{"formula": "reaction PbBr2(g) + e⁻ → PbBr⁺(g) + Br(g) + 2e⁻", "xc": "CCSD(T)//ωB97X-D3(BJ)", "remark": "not checked against measurements", "thermodynamic threshold (T = 0 K) [eV]": 10.16}
{"formula": "reaction TeO2Cl(g) + e⁻ → TeOCl⁺(g) + O(g) + 2e⁻", "xc": "B2GP-PLYP-D3(BJ)//ωB97X-D3(BJ)", "remark": "not checked against measurements", "thermodynamic threshold (T = 0 K) [eV]": 11.21}
{"formula": "I⁻ production by DEA to gas-phase IrI4 with IrI3 as the neutral fragment", "xc": "r2SCAN-D4//ωB97X-D3(BJ)", "remark": "not checked against measurements; a ground state's spin is unsure", "thermodynamic threshold (T = 0 K) [eV]": -0.80}
{"formula": "reaction Ge2H6(g) + e⁻ → GeH2(GeH3)⁺(g) + H(g) + 2e⁻", "xc": "CCSD(T)//ωB97X-D3(BJ)", "remark": "not checked against measurements", "thermodynamic threshold (T = 0 K) [eV]": 10.97}
{"formula": "Cl-loss channel forming AlH⁻ in DEA to gaseous AlHCl", "xc": "r2SCAN-D4//ωB97X-D3(BJ)", "remark": "not checked against measurements", "thermodynamic threshold (T = 0 K) [eV]": 3.57}
{"formula": "the gas-phase dissociative ionization e⁻ + VOCl2 → VOCl + Cl⁺ + 2 e⁻", "xc": "B2GP-PLYP-D3(BJ)//ωB97X-D3(BJ)", "remark": "not checked against measurements", "thermodynamic threshold (T = 0 K) [eV]": 17.16}
{"formula": "the gas-phase ion-pair formation e⁻ + RuFCl3 → RuCl3⁺ + F⁻ + e⁻", "xc": "CCSD(T)//ωB97X-D3(BJ)", "remark": "not checked against measurements; some of this molecule's thresholds have a large triples correction; a ground state's spin is unsure", "thermodynamic threshold (T = 0 K) [eV]": 9.35}
{"formula": "reaction TaO2Br(g) + e⁻ → TaO2⁺(g) + Br(g) + 2e⁻", "xc": "CCSD(T)//ωB97X-D3(BJ)", "remark": "not checked against measurements", "thermodynamic threshold (T = 0 K) [eV]": 12.46}
{"formula": "gas-phase dissociative electron attachment e⁻ + Sn(allyl)Me3 → SnMe3⁻ + allyl", "xc": "PBE0-D3(BJ)//ωB97X-D3(BJ)", "remark": "not checked against measurements", "thermodynamic threshold (T = 0 K) [eV]": 0.75}
{"formula": "the gas-phase dissociative ionization e⁻ + LuH2 → LuH⁺ + H + 2 e⁻", "xc": "PBE0-D3(BJ)//ωB97X-D3(BJ)", "remark": "not checked against measurements", "thermodynamic threshold (T = 0 K) [eV]": 8.92}
{"formula": "gas-phase dissociative electron attachment e⁻ + Zr(MeCp)2Me(OMe) → Zr(MeCp)2(OMe) + CH3⁻", "xc": "PBE0-D3(BJ)//ωB97X-D3(BJ)", "remark": "not checked against measurements", "thermodynamic threshold (T = 0 K) [eV]": 2.48}
{"formula": "gas-phase dissociative attachment (e + RuF3(NH2) → NH2⁻ + RuF3)", "xc": "CCSD(T)//ωB97X-D3(BJ)", "remark": "not checked against measurements; a ground state's spin is unsure", "thermodynamic threshold (T = 0 K) [eV]": 1.78}
{"formula": "the gas-phase dissociative electron attachment e⁻ + NEt2 → CH3CHNCH2CH3 + H⁻", "case": "parent molecule: diethylaminyl radical", "xc": "B2GP-PLYP-D3(BJ)//ωB97X-D3(BJ)", "remark": "not checked against measurements", "thermodynamic threshold (T = 0 K) [eV]": 0.68}
{"formula": "the gas-phase dissociative ionization e⁻ + TaEtCl4 → TaCl4⁺ + C2H5 + 2 e⁻", "xc": "PBE0-D3(BJ)//ωB97X-D3(BJ)", "remark": "not checked against measurements", "thermodynamic threshold (T = 0 K) [eV]": 9.31}
{"formula": "the gas-phase dissociative ionization e⁻ + In(NMe2)2 → In(NMe2) + NMe2⁺ + 2 e⁻", "xc": "CCSD(T)//ωB97X-D3(BJ)", "remark": "not checked against measurements; a ground state's spin is unsure; the ion is taken intact, though it has a lower isomer", "thermodynamic threshold (T = 0 K) [eV]": 9.59}
{"formula": "the gas-phase ion-pair formation e⁻ + SnCp(OH) → SnCp⁺ + OH⁻ + e⁻", "xc": "ωB97M-V//ωB97X-D3(BJ)", "remark": "not checked against measurements", "thermodynamic threshold (T = 0 K) [eV]": 7.42}
{"formula": "reaction AlH2(OH2)(g) + e⁻ → AlH(OH2)⁺(g) + H(g) + 2e⁻", "xc": "r2SCAN-D4//ωB97X-D3(BJ)", "remark": "not checked against measurements", "thermodynamic threshold (T = 0 K) [eV]": 9.13}
{"formula": "Br-loss channel forming HfBr⁻ in DEA to gaseous HfBr2", "xc": "B2GP-PLYP-D3(BJ)//ωB97X-D3(BJ)", "remark": "not checked against measurements", "thermodynamic threshold (T = 0 K) [eV]": 4.06}
{"formula": "gas-phase dissociative ionization e⁻ + PCl2(NEtMe) → PCl(NEtMe)⁺ + Cl + 2 e⁻", "xc": "B2GP-PLYP-D3(BJ)//ωB97X-D3(BJ)", "remark": "not checked against measurements", "thermodynamic threshold (T = 0 K) [eV]": 9.89}
{"formula": "the gas-phase dissociative electron attachment e⁻ + SiEt3Cl → SiEt3 + Cl⁻", "xc": "B2GP-PLYP-D3(BJ)//ωB97X-D3(BJ)", "remark": "not checked against measurements", "thermodynamic threshold (T = 0 K) [eV]": 1.52}
{"formula": "the gas-phase dissociative ionization e⁻ + CHBrI2 → CBrI2⁺ + H + 2 e⁻", "xc": "PBE0-D3(BJ)//ωB97X-D3(BJ)", "thermodynamic threshold (T = 0 K) [eV]": 11.31}
{"formula": "the gas-phase dissociative electron attachment e⁻ + C2H5 → C2H4 + H⁻", "case": "parent molecule: ethyl radical", "xc": "r2SCAN-D4//ωB97X-D3(BJ)", "remark": "not checked against measurements", "thermodynamic threshold (T = 0 K) [eV]": 1.08}
{"formula": "the gas-phase ion-pair formation e⁻ + Ru(O)H2 → RuH2⁺ (rearranged) + O⁻ + e⁻", "xc": "r2SCAN-D4//ωB97X-D3(BJ)", "remark": "not checked against measurements", "thermodynamic threshold (T = 0 K) [eV]": 11.70}
{"formula": "the gas-phase dissociative electron attachment e⁻ + InH2Cl → InHCl + H⁻", "xc": "ωB97M-V//ωB97X-D3(BJ)", "remark": "not checked against measurements", "thermodynamic threshold (T = 0 K) [eV]": 2.20}